Cs2HgO2 in I4/mmm, No. 139, for T = 300 K; r2SCAN+rVV10; 50% thermal conductivity accumulation frequency at 100 nm grain size: 38 1/cm; 90% thermal conductivity accumulation frequency at 100 nm grain size: 93 1/cm
r-boron monosulfide in R-3m, No. 166, for T = 300 K; r2SCAN+rVV10; 50% thermal conductivity accumulation frequency at 100 nm grain size: 207 1/cm; 90% thermal conductivity accumulation frequency at 100 nm grain size: 333 1/cm
Co2O(PO4) in C2/c, No. 15, for T = 300 K; r2SCAN+U; 50% thermal conductivity accumulation frequency at 100 nm grain size: 111 1/cm; 90% thermal conductivity accumulation frequency at 100 nm grain size: 261 1/cm
KScO2 in R-3m, at 300 K; r²SCAN; 50% thermal conductivity accumulation frequency at 100 nm grain size: 143 1/cm; 90% thermal conductivity accumulation frequency at 100 nm grain size: 320 1/cm
Zn2SiO4 in I-42d, at 300 K; r²SCAN; 50% thermal conductivity accumulation frequency at 100 nm grain size: 78 1/cm; 90% thermal conductivity accumulation frequency at 100 nm grain size: 191 1/cm
Cu3CrS4 in P-43m, at 600 K; r²SCAN; 50% thermal conductivity accumulation frequency at 100 nm grain size: 50 1/cm; 90% thermal conductivity accumulation frequency at 100 nm grain size: 80 1/cm
sodium gallate (NaGaO2) in R-3m, No. 166, for T = 300 K; r²SCAN; 50% thermal conductivity accumulation frequency at 100 nm grain size: 144 1/cm; 90% thermal conductivity accumulation frequency at 100 nm grain size: 290 1/cm
Sr5Sn2P6 in Pbam, at 600 K; r2SCAN+rVV10; 50% thermal conductivity accumulation frequency at 100 nm grain size: 55 1/cm; 90% thermal conductivity accumulation frequency at 100 nm grain size: 122 1/cm
CaLaCrTiO6 in Pc, No. 7, for T = 600 K; r2SCAN+U; 50% thermal conductivity accumulation frequency at 100 nm grain size: 72 1/cm; 90% thermal conductivity accumulation frequency at 100 nm grain size: 367 1/cm
Cu2ZnSiSeS3 in Cm, No. 8, for T = 600 K; r²SCAN; 50% thermal conductivity accumulation frequency at 100 nm grain size: 47 1/cm; 90% thermal conductivity accumulation frequency at 100 nm grain size: 87 1/cm
NiFeTeO6 in P42nm, No. 102, for T = 300 K; r2SCAN+U; 50% thermal conductivity accumulation frequency at 100 nm grain size: 112 1/cm; 90% thermal conductivity accumulation frequency at 100 nm grain size: 257 1/cm
SrAgO2 in C2/m, No. 12, for T = 300 K; r²SCAN; 50% thermal conductivity accumulation frequency at 100 nm grain size: 78 1/cm; 90% thermal conductivity accumulation frequency at 100 nm grain size: 285 1/cm